SnCuO2 in P4mm
functional: vdW-DF2
electronic density of states near the Fermi level (within about 0.2 eV): 0.437 states/eV per atom
average vF: 3.137 10⁵ m/s

MnNiP in P-62m
functional: DFT-r2SCAN
electronic density of states near the Fermi level (within about 0.2 eV): 0.587 states/eV per atom
spin polarisation in the vicinity of the Fermi level: -24.55 %
largest local spin magnetic moment μ_spin: 3.272 μB

FeIrNi2 in Pmm2, at 6 gigapascals
functional: DFT-PBE
remark: doubtful
electronic density of states near the Fermi level (within about 0.2 eV): 1.102 states/eV per atom

CoCu2Ga in P4mm, using the CoCu2Al cell parameters
functional: DFT-PBEsol
electronic density of states near the Fermi level (within about 0.2 eV): 0.531 states/eV per atom
average vF: 3.760 10⁵ m/s
spin polarisation in the vicinity of the Fermi level: 9.49 %
largest local spin magnetic moment μ_spin: 0.266 μB

VO2 (vanadium dioxide) in P42/mnm, using the SnO2 cell parameters
functional: DFT (LDA)
electronic density of states near the Fermi level (within about 0.2 eV): 1.063 states/eV per atom
spin polarisation in the vicinity of the Fermi level: 99.98 %
elastic tensor component C11: 78.80 GPa
elastic tensor component C12: -35.42 GPa
elastic tensor component C13: 66.77 GPa
elastic tensor component C33: 175.7 GPa

Cu2Sb3Sn in Amm2, at 1.5 GPa
functional: DFT (LDA)
electronic density of states near the Fermi level (within about 0.2 eV): 0.423 states/eV per atom

Pd2In in P63/mmc
functional: revPBE
electronic density of states near the Fermi level (within about 0.2 eV): 0.360 states/eV per atom

PbGe in P63mc, biaxially strained by +1.5% in the (11-20) plane, cell otherwise fixed
functional: LDA (VWN)
electronic density of states near the Fermi level (within about 0.2 eV): 0.207 states/eV per atom
average vF: 4.837 10⁵ m/s

Ti3Hg in Pm-3m
functional: revPBE
electronic density of states near the Fermi level (within about 0.2 eV): 1.230 states/eV per atom
average vF: 2.217 10⁵ m/s

SiGe in I-4m2
functional: WC
electronic density of states near the Fermi level (within about 0.2 eV): 0.362 states/eV per atom
average vF: 13.21 10⁵ m/s

LaPdIn in P-62m
functional: DFT-PBE
electronic density of states near the Fermi level (within about 0.2 eV): 0.810 states/eV per atom

A15 niobium-germanium
functional: DFT-PBEsol
electronic density of states near the Fermi level (within about 0.2 eV): 1.366 states/eV per atom

WMo2 in Fmmm
functional: AM05
electronic density of states near the Fermi level (within about 0.2 eV): 0.532 states/eV per atom
average vF: 7.822 10⁵ m/s

CuIn2Sn2 in I4/mmm
functional: AM05
electronic density of states near the Fermi level (within about 0.2 eV): 0.419 states/eV per atom

hcp Co in P63/mmc
functional: DFT-PBE
electronic density of states near the Fermi level (within about 0.2 eV): 0.870 states/eV per atom
average vF: 3.703 10⁵ m/s
spin polarisation in the vicinity of the Fermi level: -66.31 %
largest local spin magnetic moment μ_spin: 1.627 μB
lab value: ordered moment 1.72 μB (for Co, 0 K, neutron diffraction)

VSnS3Se in P3m1, -2.4% uniaxial strain parallel to [1-100]
functional: PBE+D3(BJ)
electronic density of states near the Fermi level (within about 0.2 eV): 0.351 states/eV per atom
spin polarisation in the vicinity of the Fermi level: 74.92 %
largest local spin magnetic moment μ_spin: 1.183 μB
strain energy Es: 3.382 meV atom⁻¹
uniaxial stress (tension positive): -2.256 GPa